Calculated properties

SevenNet-l3i5 (machine-learned potential) gives MgZn$_4$O$_5$ (space group Cm, No. 8) (-1% equibiaxial strain in (100)) a cell volume per atom of 12 Å3/atom.

Stillinger-Weber (force field) predicts that CdHgTe$_2$ (space group P3m1, No. 156) ([1-100] axis strained uniaxially by -1.2%) has a ΔE vs. the undeformed cell of 0.723 meV per atom and an applied uniaxial stress (σ > 0 for tension) of -0.576 GPa.